Simulation summary

According to r2SCAN+rVV10, C$_{10}$H$_{18}$I$_2$O$_4$Sn (space group C2/c, no. 15) has a CBM effective mass of 13.00 m₀.